Computed values

According to ωB97M-V//ωB97X-D3(BJ), Cl loss from NF2Cl⁺ to give NF2⁺ in the gas phase (remark: not checked against measurements) has a dissociation energy D_0 of 1.87 eV.